DFT results

NiPd3Zn4 (I4/mmm) | r2SCAN | unscreened intraband plasma energy 6.77 eV | minimum unscreened ħω_p over polarizations 5.51 eV | lowest plasmon frequency 12.24 eV | −ε1/ε2 at 633 nm 0.51 | solar absorptance αs (opaque) 33 % | light transmittance τv of a 10 nm layer 33 %
Sr₂MgAu₂ (Immm) | r2SCAN | unscreened intraband plasma energy 4.50 eV | minimum unscreened ħω_p over polarizations 3.84 eV | lowest plasmon frequency 4.37 eV | spectral width of the transmission window above the plasmon 0.00 eV | −ε1/ε2 at 633 nm 1.4 | solar absorptance αs (opaque) 30 %
MgPd4Ga3 (R-3m) | r2SCAN | unscreened intraband plasma energy 6.52 eV | minimum unscreened ħω_p over polarizations 4.86 eV | lowest plasmon frequency 12.88 eV | −ε1/ε2 at 633 nm 1.8 | solar absorptance αs (opaque) 28 % | light transmittance τv of a 10 nm layer 57 %
HoCu4Al8 (I4/mmm) | r2SCAN | unscreened intraband plasma energy 4.49 eV | minimum unscreened ħω_p over polarizations 4.42 eV | lowest plasmon frequency 16.37 eV | −ε1/ε2 at 633 nm 0.10 | solar absorptance αs (opaque) 32 % | light transmittance τv of a 10 nm layer 12 %